DFT results

Within RPBE//rev-vdW-DF2, adsorbed CH2CC on Al-terminated Ni2Al3(10-11) (remark: the same calculation in rev-vdW-DF2 missed its lab check) is found to have a formation energy relative to CH4(g) and H2(g) of 4.31 eV. Si substituting for Hf near the a-HfO2/a-SiO2 interface (0.3 Å into the amorphous HfO2 from interface 2, at a site bonded to 7 O, Fermi level at the VBM of amorphous HfO2, against Si and hcp Hf) was studied in hybrid DFT (HSE06) (remark: one site in one model; a hybrid's energy for a metal is a doubtful reference; not checked against measurements), where its E_form(q = -2) equals 12.89 eV. Within DFT (r2SCAN), interstitial O near the Al2O3/Ga-terminated GaAs(001) interface (0.7 Å into the GaAs from interface 2, the lower cation-terminated (001) face of GaAs against Al2O3, bonded to 4 Al at charge 0, bonded to 2 Al at charge -2, Fermi level at the VBM of GaAs, against O2 molecules) (remark: one site in one model; the defect moves or rebonds away from this site; not checked against measurements) is found to have an E_form(q = 0) of -1.79 eV. Within rev-vdW-DF2, atomic H adsorbed on Al/Sc-terminated Al3Sc(111) precovered with 3.0 (Cp) per nm² (slab area 2.03 × 10⁻¹⁴ cm² per cell) (remark: this method missed its lab check on clean surfaces; the surface itself rearranges; may include a further rebuilding of the surface) is found to have a reaction energy of formation from gaseous H2 of -0.32 eV. Within HISS, interstitial F in amorphous Ga-Zn oxide (Ga:Zn = 5:1) (at a site where it rests at charge -1 as a fluoride ion, with F bonded to Ga at 1.94 Å, Ga at 1.95 Å, Fermi level at the conduction band minimum, against ½F2) (remark: a learned potential made the glass; not checked against measurements; one site in one model) is found to have an E_form, charge state -1 of -4.14 eV. Within rev-vdW-DF2, SiH3SiH2SiH2 adsorbed on Si-terminated PtSi(011) (axes b < a < c) precovered with 3.8 CH2CHCH2 per nm² (slab area 1.58 × 10⁻¹⁴ cm² per cell) (remark: this method missed its lab check on clean surfaces) is found to have a formation energy relative to SiH4(g) and H2(g) of -0.57 eV and a shift in adsorption energy vs. the clean surface (positive if weaker) of 0.49 eV. N vacancy close to the Si(111)/Si3N4 interface (1.2 Å into a-Si3N4 from interface 1, 3 Si neighbors (E_F = E_VBM of Si, μ set by N2 molecules)) was studied in hybrid DFT (HSE06) (remark: one site in one model; not checked against measurements), where its E_form(q = 0) equals 4.17 eV and its E_form(q = -1) equals 4.22 eV. Within hybrid DFT (HSE06), self-trapped holes (a peroxide at charge +2) in amorphous Ga-Zn oxide (Ga:Zn = 1:1) (arithmetic mean over sites at the VB maximum, E_C − E_F = 0, reference: pristine film) (remark: a learned potential made the glass; not checked against measurements, and a related check on crystals missed) is found to have an E_form, charge state +2 of 4.42 eV. Within hybrid DFT (HSE06), Mo substituting for Al near the a-Al2O3/a-InGaZnO4 interface (0.6 Å into the amorphous Al2O3 from interface 2, at a site bonded to 4 O, Fermi level at the VBM of amorphous InGaZnO4, against bcc Mo and fcc Al) (remark: one site in one model; not converged with the cell's size; a hybrid's energy for a metal is a doubtful reference; not checked against measurements) is found to have an E_form(q = +1) of 1.95 eV. Within DFT (r2SCAN), near-interfacial O_i defect in an a-ZrO2/a-Al2O3 stack (5.3 Å into amorphous ZrO2 from interface 1, bonded to 3 Zr at charge +2 and to 3 Zr at charge -2, E_F at the VBM of amorphous ZrO2, O2 molecule reference) (remark: one site in one model; its depth differs with its charge; not checked against measurements) is found to have an E_form(q = +1) of 0.32 eV and an E_form(q = -1) of 1.68 eV. Within RPBE//rev-vdW-DF2, atomic O adsorbed on Ru(0001) precovered with 2.9 CH2CHCH2 per nm² (1.02 nm² cell) (remark: the same calculation in rev-vdW-DF2 missed its lab check on clean surfaces) is found to have a formation energy relative to H2O(g) and H2(g) of -0.27 eV and a shift in adsorption energy vs. the clean surface (positive if weaker) of -0.09 eV. Within hybrid DFT (HSE06), interstitial O in amorphous In-Ga-Zn oxide (In:Ga:Zn = 1:4:1) (at a site where it rests at charge 0 as a peroxide ion, with O bonded to Ga at 1.90 Å, Zn at 2.00 Å, and O bonded to Ga at 2.00 Å, Ga at 2.18 Å, Fermi level at the conduction band minimum, against ½O2) (remark: a learned potential made the glass; not checked against measurements, and a related check on crystals missed; one site in one model; a lower form exists) is found to have an E_form, charge state -2 of -2.13 eV.